DFT results

* ordered Cd$_{0.5}$Zn$_{0.5}$S$_{0.75}$Te$_{0.25}$ in Pm, no. 6, Ga dopant on a Zn site ($\mathrm{Ga_{Zn}}$) (next to 3 S and 1 Te), substitution level 1/8: r²SCAN unit-cell parameter a 6.716 angstrom, b-axis length 4.162 angstrom, length of lattice vector c 7.104 angstrom, average bond length at the dopant site (4 nearest neighbors) 2.561 angstrom, relative variation of the volume per atom 1.106 %